First-principles data

## H/Si(001)-(2×1) with rebonded SB-type steps, reaction Si3H8(g) + H* → Si2H5* + SiH4(g) (exchange with a surface group; the molecule's Si atom gives one of its own H atoms to the leaving group, and takes the surface's) at a surface Si atom that is rebonded to a step, 4.73 nm² cell
r²SCAN+rVV10 results
remark: not checked against measurements
activation energy from the adsorbed state: 1.81 eV
saddle-point energy relative to the separated reactants: 1.38 eV
reverse activation energy from the adsorbed products: 2.02 eV
overall energy barrier including desorption (largest rise from any state to a later one): 1.81 eV

## monoclinic ZrO2(-111), hydroxylated (4.5 bridging OH per nm²), reaction O-H* + HfCpCl3 → O-HfCl3* + CpH (HfCpCl3 = trichloro(cyclopentadienyl)hafnium), 1.33 nm² cell
r²SCAN+rVV10 results
remark: this method missed its lab check on barriers; a higher saddle may lie on the way; includes a rearrangement of the surface
activation barrier from the adsorbed state: 1.10 eV

## α-AlF3(01-12) with a single AlF3 ad-unit, ligand transfer F* + GaCl3 → Cl* + GaFCl2, which hands Cl to the added Al atom (originally bonded to 5 F), 1.92 nm² cell
ωB97M-V//r²SCAN+rVV10 results
remark: r2SCAN+rVV10 missed its lab check on barriers; a higher saddle may lie on the way; a lower path may exist; the barrier may be largely the molecule's release from another site
activation energy from the adsorbed state: 2.04 eV
transition-state energy vs. reactants at infinite separation: 0.09 eV
reverse activation energy from the adsorbed products: 1.01 eV
overall barrier including desorption (largest rise from any state to a later one): 2.59 eV

## a-Ta2O5 slab with 4.7 surface OH per nm², reaction Ru(PhEt)(Et-chd) → Ru(PhEt)* + Et-chd (Ru(PhEt)(Et-chd) = (1-ethyl-1,4-cyclohexadiene)(ethylbenzene)ruthenium), 1.27 nm² cell
r²SCAN+rVV10 results
remark: this method missed its lab check on barriers; a lower path may exist; a structure isn't fully relaxed; one patch of a glass that a learned potential made; the saddle may be that of another motion; the slab has a lower form
activation barrier from the adsorbed state: 2.66 eV
E_TS − E(separated reactants): 1.19 eV

## α-cristobalite SiO2(101) slab terminated with Cl at an areal density of 4.9 nm⁻², etch step (*O)3SiCl + HF(g) + NH3(g) → (*O)3SiF + HCl(g) + NH3(g) (HF replacing Cl, with NH3 as the proton's relay), 1.63 nm² cell
r²SCAN+rVV10 results
remark: this method missed its lab check on barriers
activation energy from the adsorbed state: 0.27 eV
relative TS energy (separated reactants = 0): -0.81 eV
overall energy barrier (largest increase from any state to a subsequent one, including desorption): 0.87 eV

## pristine SrO-terminated (001) facet of SrTiO3 in its tetragonal phase, etch step *Sr + *OH + HCl(g) → *Sr-Cl + H2O(g) (HCl turning OH into H2O, with its Cl going to Sr; once the site has reacted with 1 HCl), 1.21 nm² cell
HSE06-D3(BJ)//r²SCAN+rVV10 results
remark: not checked against measurements; a barrierless path may exist; a higher saddle may lie on the way; the saddle covers only a later part of the step
activation energy from the adsorbed state: 0.25 eV
transition-state energy vs. reactants at infinite separation: -0.47 eV
overall barrier including desorption (largest rise from any state to a later one): 1.04 eV

## GaN(10-10), with one NH2 on each top Ga and one H on each top N, reaction N-GaMe2* + NH3 → N-GaMe(NH2)* + CH4 (co-reactant's ligand exchange; following N-H* + GaMe3 → N-GaMe2* + CH4; the grafted Ga is bonded to one N and one NH2 of the surface), 0.99 nm² cell
HSE06-D3(BJ)//r²SCAN+rVV10 results
remark: r2SCAN+rVV10 missed its lab check on barriers
activation energy from the adsorbed state: 2.13 eV
saddle-point energy relative to the separated reactants: 1.65 eV
reverse activation energy from the adsorbed products: 1.94 eV

## hydrogen-terminated Si(001)-2×1 surface, reaction GaCl3(g) + H* → GaCl2* + HCl(g) (exchange with a surface group; the two bonds swap partners) at a surface Ge atom next to Si, 2.36 nm² cell
r²SCAN+rVV10 results
remark: not checked against measurements
activation energy from the adsorbed state: 1.09 eV
saddle-point energy relative to the separated reactants: 0.37 eV
reverse activation energy from the adsorbed products: 0.72 eV
overall energy barrier including desorption (largest rise from any state to a later one): 1.09 eV